crystal  system  method  remark  result
a-GaZnO (Ga:Zn = 2:1)  O atom (bonded to 2 Ga and 1 Zn; 2.72 Å from the defect) at an O vacancy (charge +2; the missing O was bonded to 1 Ga and 2 Zn; nearest metals Ga at 1.9 Å, Zn at 2.9 Å, Ga at 2.9 Å, Zn at 3.0 Å and Zn at 3.1 Å)  r2SCAN meta-GGA  such values missed their lab check; a learned potential made the glass  quadrupole coupling C_Q of ¹⁷O 5.41 MHz; field-gradient asymmetry η 0.42
amorphous In-Ga oxide (In:Ga = 3:1)  O atom (bonded to 4 In at 2.06 to 2.54 Å), defect-free, quenched sample 3  r2SCAN with semicore states  such values missed their lab check; a learned potential made the glass  quadrupole coupling C_Q of ¹⁷O 1.88 MHz
InGaZnO4 in a low-density amorphous state at 5.53 g/cm³  O atom (bonded to 1 In, 1 Ga and 1 Zn; to 1 In, 2 Ga and 1 Zn without the defect; 3.57 Å from the defect) at an O vacancy (charge +2; the missing O was bonded to 2 In and 1 Ga; nearest metals In at 2.1 Å, In at 2.5 Å, Ga at 2.6 Å, Ga at 3.2 Å and Zn at 3.6 Å)  LAK on r2SCAN geometries  such values missed their lab check; a learned potential made the glass; includes a lasting rearrangement of the glass  quadrupole coupling C_Q of ¹⁷O -3.27 MHz
a-InZnO (In:Zn = 1:1)  O atom (bonded to 1 In and 3 Zn at 1.98 to 2.15 Å), pristine, quenched model 2  r2SCAN with semicore states  such values missed their lab check; a learned potential made the glass  quadrupole coupling C_Q of ¹⁷O 1.94 MHz
amorphous 1:3:6 indium-gallium-zinc oxide  O atom (bonded to 2 In and 2 Zn; to 2 In and 1 Zn without the defect; 3.08 Å from the defect) at interstitial H (charge +1; as a hydroxyl; nearest metals Zn at 2.5 Å, In at 2.5 Å, Zn at 2.8 Å, In at 2.8 Å and Zn at 2.8 Å)  HSE06 on r2SCAN geometries  such values missed their lab check; a learned potential made the glass  quadrupole coupling C_Q of ¹⁷O -3.66 MHz
a-InGaO (In:Ga = 1:5)  O atom (bonded to 3 Ga; 3.73 Å from the defect) at an O vacancy holding one H (charge -1; as H on metal; the missing O was bonded to 3 Ga; nearest metals Ga at 1.6 Å, In at 1.8 Å, Ga at 2.1 Å, Ga at 3.1 Å and Ga at 3.4 Å)  r2SCAN meta-GGA  such values missed their lab check; a learned potential made the glass; metals trap two of the electrons, and in HSE06 such forms are almost never as stable as charge +1  quadrupole coupling C_Q of ¹⁷O 6.59 MHz; field-gradient asymmetry η 0.21
amorphous In-Ga-Zn oxide (In:Ga:Zn = 2:2:1)  O atom (bonded to 2 In and 1 Ga at 1.90 to 2.15 Å), defect-free, quenched sample 2  r2SCAN with semicore states  such values missed their lab check; a learned potential made the glass  quadrupole coupling C_Q of ¹⁷O 4.70 MHz
amorphous 3:1:1 indium-gallium-zinc oxide  O atom (bonded to 2 In, 1 Ga and 1 Zn; 3.46 Å from the defect) at an O vacancy (charge 0; the missing O was bonded to 3 In; nearest metals In at 1.9 Å, In at 1.9 Å, In at 2.0 Å, Ga at 3.5 Å and In at 3.8 Å)  LAK on r2SCAN geometries  such values missed their lab check; a learned potential made the glass  quadrupole coupling C_Q of ¹⁷O 2.77 MHz
amorphous 2:1:2 indium-gallium-zinc oxide  O atom (bonded to 2 In and 2 Zn; 3.09 Å from the defect) at interstitial H (charge +1; as a hydroxyl; nearest metals In at 2.5 Å, Zn at 2.7 Å, In at 2.8 Å, Ga at 2.9 Å and In at 3.1 Å)  r2SCAN meta-GGA  such values missed their lab check; a learned potential made the glass  quadrupole coupling C_Q of ¹⁷O -2.65 MHz; field-gradient asymmetry η 0.49
a-InGaO (In:Ga = 1:1)  O atom (bonded to 1 In and 2 Ga at 1.82 to 2.14 Å), pristine, quenched model 4  r2SCAN meta-GGA  such values missed their lab check; a learned potential made the glass  quadrupole coupling C_Q of ¹⁷O 6.47 MHz; field-gradient asymmetry η 0.30
amorphous In-Ga-Zn oxide (In:Ga:Zn = 2:3:1)  O atom (bonded to 3 Ga; 2.75 Å from the defect) at an O vacancy (charge 0; the missing O was bonded to 1 In and 2 Ga; nearest metals In at 1.4 Å, Ga at 2.0 Å, Ga at 2.5 Å, Zn at 3.5 Å and Ga at 3.5 Å)  HSE06 on r2SCAN geometries  such values missed their lab check; a learned potential made the glass  quadrupole coupling C_Q of ¹⁷O 5.51 MHz
amorphous In-Ga-Zn oxide (In:Ga:Zn = 5:1:6)  O atom (neighbours Zn at 1.94 Å (which has 4 O), Zn at 2.10 Å (5 O), In at 2.13 Å (4 O), In at 2.18 Å (5 O); 2.85 Å from the defect) at interstitial H (charge -1; as H on metal; nearest metals In at 1.9 Å, Zn at 1.9 Å, Zn at 3.0 Å, In at 3.1 Å and In at 3.3 Å)  HSE06 on r2SCAN geometries  such values missed their lab check; a learned potential made the glass; usually not the lowest form at this charge  quadrupole coupling C_Q of ¹⁷O 2.57 MHz; field-gradient asymmetry η 0.21
amorphous 1:2:1 indium-gallium-zinc oxide  O atom (bonded to 3 In and 1 Ga; 3.67 Å from the defect) at interstitial H (charge +1; as a hydroxyl; nearest metals In at 2.7 Å, Ga at 2.9 Å, In at 2.9 Å, Ga at 3.2 Å and Ga at 3.3 Å)  LAK on r2SCAN geometries  such values missed their lab check; a learned potential made the glass; includes a lasting rearrangement of the glass; the sign means little, as η is near 1  quadrupole coupling C_Q of ¹⁷O 3.96 MHz
a-InGaO (In:Ga = 2:1)  O atom (bonded to 3 Ga; 2.64 Å from the defect) at an O vacancy (charge +2; the missing O was bonded to 3 In and 1 Ga; nearest metals Ga at 2.1 Å, In at 2.2 Å, In at 2.6 Å, In at 2.6 Å and Ga at 3.3 Å)  HSE06 on r2SCAN geometries  such values missed their lab check; a learned potential made the glass  quadrupole coupling C_Q of ¹⁷O 5.03 MHz
non-crystalline Ga2O3  O atom (bonded to 3 Ga; 2.67 Å from the defect) at an O vacancy holding two H (charge 0; as two H on metals; the missing O was bonded to 3 Ga; nearest metals Ga at 1.6 Å, Ga at 1.8 Å, Ga at 2.7 Å, Ga at 2.8 Å and Ga at 3.4 Å)  r2SCAN meta-GGA  such values missed their lab check; a learned potential made the glass  quadrupole coupling C_Q of ¹⁷O 4.66 MHz; field-gradient asymmetry η 0.20
amorphous In-Ga-Zn oxide (In:Ga:Zn = 1:1:2)  O atom (bonded to 2 Ga and 2 Zn; 2.89 Å from the defect) at interstitial H (charge -1; as H on metal; nearest metals Zn at 1.7 Å, In at 1.9 Å, Zn at 3.2 Å, Ga at 3.3 Å and Ga at 3.3 Å)  HSE06 on r2SCAN geometries  such values missed their lab check; a learned potential made the glass; usually not the lowest form at this charge  quadrupole coupling C_Q of ¹⁷O 3.56 MHz
amorphous 10:1:1 indium-gallium-zinc oxide  O atom (bonded to 3 In and 1 Zn; 3.28 Å from the defect) at interstitial H (charge +1; as a hydroxyl; nearest metals In at 2.5 Å, In at 2.6 Å, In at 2.7 Å, In at 2.9 Å and In at 3.1 Å)  HSE06 on r2SCAN geometries  such values missed their lab check; a learned potential made the glass; includes a lasting rearrangement of the glass  quadrupole coupling C_Q of ¹⁷O 3.30 MHz
amorphous In-Zn oxide (In:Zn = 2:1)  O atom (bonded to 1 In and 3 Zn; 3.61 Å from the defect) at an O vacancy holding two H (charge +2; as one H on metal and a hydroxyl; the missing O was bonded to 2 In and 2 Zn; nearest metals In at 2.0 Å, Zn at 2.1 Å, In at 2.7 Å, Zn at 3.3 Å and Zn at 3.4 Å)  LAK on r2SCAN geometries  such values missed their lab check; a learned potential made the glass  quadrupole coupling C_Q of ¹⁷O 2.43 MHz
a-InZnO (In:Zn = 1:3)  O atom (bonded to 1 In and 3 Zn; 3.51 Å from the defect) (the lower in coupling of 2 such) at an O vacancy (charge +2; the missing O was bonded to 2 In and 2 Zn; nearest metals Zn at 1.8 Å, Zn at 2.4 Å, In at 2.6 Å, Zn at 2.6 Å and In at 2.7 Å)  r2SCAN meta-GGA  such values missed their lab check; a learned potential made the glass  quadrupole coupling C_Q of ¹⁷O -2.39 MHz; field-gradient asymmetry η 0.83
amorphous Ga-Zn oxide (Ga:Zn = 1:1)  O atom (bonded to 1 Ga and 3 Zn; 3.01 Å from the defect) at an O vacancy holding one H (charge +1; as H on metal; the missing O was bonded to 1 Ga and 3 Zn; nearest metals Zn at 1.7 Å, Zn at 1.8 Å, Zn at 2.6 Å, Ga at 3.2 Å and Ga at 3.2 Å)  HSE06 on r2SCAN geometries  such values missed their lab check; a learned potential made the glass; includes a lasting rearrangement of the glass  quadrupole coupling C_Q of ¹⁷O -2.26 MHz
amorphous In-Ga oxide (In:Ga = 1:2)  O atom (bonded to 2 In and 1 Ga; 3.13 Å from the defect) at interstitial H (charge -1; as a hydroxyl; nearest metals Ga at 2.4 Å, In at 2.5 Å, In at 2.8 Å, Ga at 2.9 Å and Ga at 3.0 Å)  r2SCAN meta-GGA  such values missed their lab check; a learned potential made the glass; it may ionize in a larger cell; metals trap two of the electrons, and in HSE06 such forms are almost never as stable as charge +1  quadrupole coupling C_Q of ¹⁷O 5.14 MHz; field-gradient asymmetry η 0.44
amorphous 2:1:1 indium-gallium-zinc oxide  O atom (bonded to 2 In, 1 Ga and 1 Zn; 3.89 Å from the defect) at interstitial H (charge -1; as H on metal; nearest metals In at 1.8 Å, Zn at 2.0 Å, In at 2.8 Å, In at 2.9 Å and Ga at 2.9 Å)  HSE06 on r2SCAN geometries  such values missed their lab check; a learned potential made the glass; usually not the lowest form at this charge  quadrupole coupling C_Q of ¹⁷O 2.79 MHz
amorphous 3:1:2 indium-gallium-zinc oxide  O atom (bonded to 3 In and 1 Zn; 3.86 Å from the defect) at interstitial H (charge -1; as a hydroxyl; nearest metals Zn at 2.2 Å, In at 2.4 Å, In at 2.6 Å, In at 2.7 Å and Ga at 3.0 Å)  r2SCAN meta-GGA  such values missed their lab check; a learned potential made the glass; metals trap two of the electrons, and in HSE06 such forms are almost never as stable as charge +1  quadrupole coupling C_Q of ¹⁷O 3.38 MHz; field-gradient asymmetry η 0.81
amorphous 1:4:1 indium-gallium-zinc oxide  O atom (bonded to 2 In and 1 Ga; 3.56 Å from the defect) at an O vacancy (charge +2; the missing O was bonded to 2 In and 1 Ga; nearest metals Ga at 2.2 Å, In at 2.5 Å, In at 2.6 Å, Ga at 3.1 Å and In at 3.4 Å)  LAK on r2SCAN geometries  such values missed their lab check; a learned potential made the glass  quadrupole coupling C_Q of ¹⁷O 4.46 MHz